First-principles data

Crystal; Space group; Theory; Remark; ΔEf [eV per atom]
ZrTaW₈; P1̄; PET-MAD-S 1.6 (machine-learned potential); -; 0.0
KAgO₂; Pmmm; SevenNet-l3i5+D3(BJ) (machine-learned potential); -; -0.7
Pd₉In₂Sn; P3̄m1; hybrid DFT (HSE06); -; -0.6
MoNi₂P₂; P3̄m1; DFT (r2SCAN); -; -0.5
CaLaRuNi; Amm2; r2SCAN+rVV10; doubtful: it includes the strain energy of another functional's geometry; -0.1
TaNbSi₄; Cm; PET-MAD-S 1.6 (machine-learned potential); -; -0.1
wurtz-stannite Ag₂CdSiS₄; -; DFT (LDA); doubtful: it includes the strain energy of another functional's geometry; -0.5
CdSc2O; R3m; DFT (r2SCAN); -; -1.7
CaMgPd₂Si₂; P3̄m1; GAM; -; -0.4
Ga₃N₂P; I4̄m2; vdW-DF-cx; -; -0.4
Cd₂Hg₂STe₃; P3m1; AM05; doubtful: it includes the strain energy of another functional's geometry; -0.3
Y₂CuAgSn; Amm2; DFT (r2SCAN); -; -0.5
CoCu₅; P4/mmm; DFT (PBEsol); -; 0.1
Ba₂Ta₂O₇; Imma; SevenNet-l3i5 (machine-learned potential); -; -3.0
LaHf2Al4; I4/mmm; TPSS; -; -0.4
SrPd₄In; F4̄3m; r2SCAN-L; -; -0.5
La4Se3SAt4; Cm; PET-MAD-S 1.6+D3(BJ) (machine-learned potential); -; -2.1
In₂Ga₃P₄As; R3m; PET-OMat-S (machine-learned potential); -; -0.3
Ni₂In; Fd3̄m; r2SCAN+rVV10; -; 0.0
Ni₂PtSe₆; R3̄; OFR2; doubtful: it includes the strain energy of another functional's geometry; -0.4
RuCu₂; Immm; DFT (PBEsol); -; 0.3
ScTeH; P-6m2; DFT (r2SCAN); -; -1.1
Ga₂Al₂N₃P; Pmm2; DFT (r2SCAN); -; -0.8
HfZrWC₂; R3m; DFT (r2SCAN); -; -0.7